Calculated properties

formula  case  method  remark  result
amorphous multicomponent oxide with In, Ga and Zn cations in a mole ratio of 1:3:6  In atom (neighbours O at 2.00, 2.09, 2.19, 2.22 and 2.25 Å; nearest metal Zn at 3.02 Å; 3.99 Å from the defect) at interstitial H (charge 0; as H on metal; nearest metals Zn at 1.8 Å, Zn at 1.8 Å, Zn at 2.1 Å, Zn at 2.4 Å and Ga at 3.0 Å)  LAK on r2SCAN geometries  a learned potential made the glass; the structure isn't a minimum in HSE06; the isotropic part lacks core polarization; this form is never the stable one in HSE06  isotropic hyperfine constant A_iso of ¹¹⁵In -43.9 MHz; smallest-magnitude principal value of the ¹¹⁵In hyperfine tensor -42.3 MHz; intermediate-magnitude principal value of the ¹¹⁵In hyperfine tensor -44.1 MHz; principal hyperfine parameter Aii of ¹¹⁵In (largest in magnitude) -45.1 MHz
bare molybdenum(110)  reaction benzotriazole → C6H5N3* (with its ring open), 1.12 nm² cell, gas at 10 Pa  transition-state theory on rev-vdW-DF2//r2SCAN+rVV10  this method missed its lab check on sticking probabilities  log10 of the site-normalised net rate (s⁻¹) at 150 °C, parallel reactions not considered 4.4; log10 of the site-normalised net rate (s⁻¹) at 250 °C, parallel reactions not considered 4.3; log10 of the site-normalised net rate (s⁻¹) at 350 °C, parallel reactions not considered 4.3; log10 of the site-normalised net rate (s⁻¹) at 450 °C, parallel reactions not considered 4.3
Gd–Sc co-doped polar o-phase ZrO2 (Pca2_1) with Gd on 6.25% and Sc on 6.25% of cation sites, compensated by vacancies on 3.12% of O sites  stress-free, one quasi-random Zr28Gd2Sc2O62 cell, single domain, axis 1 the long one and 3 along the polarization as counted from fluorite  DFT (LDA)  not checked against measurements; a more distorted form of the stress-free polar phase is lower  piezoelectric coefficient e33 -1.25 C m⁻²; piezoelectric coefficient e31 0.83 C m⁻²; piezoelectric coefficient e32 -1.54 C m⁻²; piezoelectric coefficient e15 0.14 C m⁻²; piezoelectric coefficient e24 0.92 C m⁻²
overlayer of CH3 on Si-terminated HfSi(210) (b < c < a setting)  1.07 nm² cell  rev-vdW-DF2  not checked against measurements  E_ads per adsorbate at 0.9 nm⁻² (average, negative = bound) -1.97 eV; E_ads per adsorbate at 1.9 nm⁻² (average, negative = bound) -1.91 eV; E_ads per adsorbate at 3.7 nm⁻² (average, negative = bound) -1.95 eV; E_ads per adsorbate at 5.6 nm⁻² (average, negative = bound) -1.95 eV; E_ads per adsorbate at 7.5 nm⁻² (average, negative = bound) -1.90 eV; E_ads per adsorbate at 9.4 nm⁻² (average, negative = bound) -1.75 eV
(0001) face of low quartz (α-SiO2), terminated by geminal silanols at 9.7 per nm²  Cl atom (bonded to Mo; one of 4 alike) of intact adsorbed MoOCl4, coverage 0.70 per nm²  HSE06 ΔSCF on r2SCAN+rVV10 geometries  its lab check passed, but had no case like this  Cl 2p3/2 core-electron binding energy (CEBE) from the adsorbate-free substrate's vacuum level on a scale anchored to one measured line 204.97 eV
Ru2Al3(110)/Cl/Ru2Al3(110) sandwich (Os2Al3-type Ru2Al3, 8 Cl atoms per nm²)  listed from the bottom up, close-packed rows parallel  RPBE  the same calculation in r2SCAN missed its lab check; an idealized interface; a small or negative work is unsure  W_sep,min -0.07 J m⁻²
a-HfO2 with an OH site density of 6.7 sites/nm²  reaction O-H* + Ru(tmm)(CO)3 → O-Ru(CO)3(tmm·H)* (Ru(tmm)(CO)3 = tricarbonyl(trimethylenemethane)ruthenium) at a full inhibitor layer of aniline (bound by aniline + OH* → C6H6N* + H2O; 4.2 per nm²), 1.19 nm² cell, gas at 10 Pa  transition-state theory on r2SCAN+rVV10  not checked against measurements; from a constrained structure, not a true saddle; one patch of a glass that a learned potential made; with estimated vibrations  log10 of the frequency factor for reaction of the adsorbed molecule in s⁻¹ at 250 °C 11.9; log10 of the forward rate constant from the adsorbed state (s⁻¹) at 250 °C -31.7
reaction Cu(dmap)* + H* → Cu* + Hdmap* on Cu(111)  Hdmap: 1-dimethylamino-2-propanol, dmap: 1-dimethylamino-2-propoxide  r2SCAN+rVV10//rev-vdW-DF2  this method puts whole depositions too far uphill  energy change of the surface reaction, each species adsorbed on its own 0.93 eV